DFT results

Calculations on Rb$_{2}$ReF$_{7}$ (C2/c) with r2SCAN meta-GGA yield an electric field gradient (EFG) V$_{zz}$ at rubidium nuclei of 5.02 ×10²¹ V/m², a rubidium electric field gradient (EFG) asymmetry parameter of 0.60, a Rb NQCC (absolute value) of 16.2 MHz, a highest ν$_{NQR}$(Rb) of 8.59 MHz, an electric field gradient (EFG) V$_{zz}$ at rhenium nuclei of -22.8 ×10²¹ V/m² and a rhenium electric field gradient (EFG) asymmetry parameter of 0.30.
Calculations on Li2MgPuS4 (P2/m) with HSE06 hybrid DFT yield a theoretical bandgap energy of 1.8 eV.
With r2SCAN meta-GGA, we obtain for Ni$_{2}$IrPt (P4/mmm) (remark: metallic, and in good metals electrons carry most of the heat) a Pugh's ratio B/G of 2.21, a longitudinal sound velocity of 4.99 km/s, a shear wave velocity of 2.65 km/s, a mean sound velocity v$_{m}$ of 2.97 km/s, a Debye temperature (Θ$_{D}$) of 378 K and a minimum lattice thermal conductivity of 1.0 W m-1 K-1.
Calculations on Ba$_{2}$In$_{3}$Sn (Pmm2) with r2SCAN meta-GGA yield a lightness in the CIE L*a*b* color space of 72, a colour parameter a* of 10, a CIELAB b* of -2 and a chroma (C*$_{ab}$) of 10.
With r2SCAN meta-GGA, we obtain for Ti$_{2}$WPt (P4/mmm) a reflectance at a wavelength of 450 nm of 55 %, a reflectance at a wavelength of 550 nm of 60 %, a reflectance at a wavelength of 633 nm of 65 % and a reflectance at a wavelength of 650 nm of 66 %.
Calculations on Sr$_{2}$Cu(BO$_{3}$)$_{2}$ (C2/m) with r2SCAN meta-GGA yield a net magnetization of 0.0 μB per atom.
Calculations on Zr$_{2}$TiAuO (P4/mmm) with r2SCAN meta-GGA yield an average Bader charge of Zr of 1.43 e, an average Bader charge of Ti of 1.04 e, an average Bader charge of Au of -2.32 e and an average Bader charge of O of -1.58 e.
Calculations on Li3HoBi2S6 (C2/m) with r2SCAN meta-GGA yield a hole effective mass m$_{h}$* at 10° from [100] of 0.23 m_e, an effective mass of holes at 10° to the ab-plane normal of 0.92 m_e and a hole effective mass along [010] of 1.2 m_e.